Within WC, Po2Rb3Se2Ta (Fmm2, #42) is found to have a formation enthalpy of -0.87 eV/atom.

Within DFT (r2SCAN), strontium calcium bismuth oxide (Sr3Ca2Bi2O2) (P-4m2, #115) is found to have a formation enthalpy of -1.93 eV/atom.

Within PET-MAD-S 1.6 (machine-learned potential), ordered Zr3Mo0.5W1.5 (Amm2, #38) is found to have a formation enthalpy of 0.17 eV/atom.

intermetallic Au10ZnAg (C2/m, #12) was studied in r2SCAN+D3(BJ), where its formation enthalpy equals -0.07 eV/atom.

Within DFT (r2SCAN), AsCa2Mn2P3Rh2 (C2, #5) is found to have a formation enthalpy of -0.83 eV/atom.

strontium palladium silicide (SrPd2Si2) (I4/mmm, #139) was studied in DFT-PBEsol, where its formation enthalpy equals -0.80 eV/atom.

Within DFT (r2SCAN), lithium zinc aluminum selenide (LiZn2AlSe4) (I-4, #82) is found to have a formation enthalpy of -1.04 eV/atom.

CuSSeY (Cmm2, #35) was studied in MACE-MPA-0 (machine-learned potential), where its formation enthalpy equals -1.26 eV/atom.

Within MACE-MPA-0 (machine-learned potential), BaCu4Sb2 (Cmmm) is found to have a formation enthalpy of -0.26 eV/atom.

Within DFT-PBEsol, intermetallic Rh4PtAl5 (P4/mmm, #123) is found to have a formation enthalpy of -1.05 eV/atom.

Within DFT (LDA), intermetallic MgRhZn (I4mm, #107) is found to have a formation enthalpy of -0.40 eV/atom.

Within PET-OMat-S (machine-learned potential), AgGa5S4Se4 (P-42m) is found to have a formation enthalpy of -0.58 eV/atom.